formula & system & theory & remark & E(+1/-1) − E$_v$, orthorhombic Hf$_{0.5}$Zr$_{0.5}$O$_2$ [eV] \\
\hline
H-decorated V_O near the interface between the (100) face of orthorhombic Hf$_{0.5}$Zr$_{0.5}$O$_2$ and amorphous SiO$_2$ & 1.8 Å from interface 1, on the orthorhombic Hf$_{0.5}$Zr$_{0.5}$O$_2$ side & HSE06 hybrid DFT & one site in one model; this method missed its lab check & 4.73 \\